Calculated properties

Within PBEsol, As substituting for Sb in Ni2Sn2Sb (P-1) (1 in 6) is found to have a lattice constant a of 3.951 angstrom, a lattice parameter b of 5.152 angstrom, a c-axis lattice parameter of 9.027 angstrom, an average bond length at the dopant site (5 nearest neighbors) of 2.478 angstrom and a volume change per atom of -1.122 %.
Within r2SCAN, an Al$_{Si}$ center (site 3 of 3) in ordered Si$_{0.5}$Ge$_{0.1}$Sn$_{0.4}$ (I$\bar{4}$m2) (site fraction 1/15) is found to have a lattice constant a of 4.191 angstrom, a c-axis lattice parameter of 29.81 angstrom, an average bond length at the dopant site (4 nearest neighbors) of 2.582 angstrom and a volume change per atom of 0.611 %.
Nb substituting for Si in Mg2SiO4 (P-3m1) (1 in 6) was studied in r2SCAN, where its lattice constant a equals 5.947 angstrom, its c-axis lattice parameter equals 4.868 angstrom, its average bond length at the dopant site (4 nearest neighbors) equals 1.939 angstrom and its volume change per atom equals 2.190 %.
A v$_{Nb}^{0}$ center (site 2 of 7) in W$_{3}$Nb$_{13}$ (Amm2) (supercell of 32 atoms, under niobium-rich conditions) was studied in optPBE-vdW (remark: doubtful: it includes the strain energy of another functional's geometry), where its defect formation energy equals 2.78 eV.
Within PBEsol+DMFT, PdTi$_{2}$ZrO (I4/mcm) is found to have a largest persistent d-electron local moment in the paramagnet of 0.275 μB and a largest instantaneous d-shell magnetic moment of 1.632 μB.
Within PET-OMat-S (machine-learned potential), PtCo$_{5}$MoTa (P1) is found to have a volume per atom of 12.5 Å^3/atom.
Within MACE-MPA-0 (machine-learned potential), V2Mn3Al (P4/mmm) is found to have a G$_{Hill}$ of 104.4 GPa, a Young's modulus E in the Hill approximation of 267.5 GPa, an elastic stiffness c11 of 373.0 GPa, an elastic stiffness c12 of 129.8 GPa, an elastic stiffness c13 of 113.5 GPa and an elastic stiffness c33 of 376.4 GPa.
Within AM05, a Hg$_{Al}$ center (next to 5 Al and 6 Cu) in η2-CuAl (C2/m) (site fraction 1/15) is found to have a near-Fermi-level density of states (DOS, window half-width ≈ 0.4 eV) of 0.201 states/eV per atom.
A Ti$_{Zr}$ center (site 3 of 4) in Zr$_{4}$HfCN$_{4}$ (I4mm) (site fraction 1/20) was studied in PBEsol, where its substitution energy E$_{sub}$ equals 0.44 eV.
Within r2SCAN, a (010) thin film of Al$_{4}$AuPtBa$_{2}$ (~8 Å thick, indexed on the ordered crystal's axes, outermost Al replaced by In) is found to have an E$_{vac}$ − E$_{F}$ of 3.65 eV.
Within vdW-DF2, In$_{2}$KF$_{7}$ (Cmmm) (remark: doubtful: it includes the strain energy of another functional's geometry) is found to have an E$_{form}$ of -2.76 eV/atom.
A Nb$_{Si}$ center in β-silicon nitride (site fraction 1/18) was studied in DSH, where its computed electronic gap between occupied and empty levels equals 3.305 eV, its total magnetic moment per cell equals 1 μB and its maximum atom-resolved spin moment equals 0.743 μB.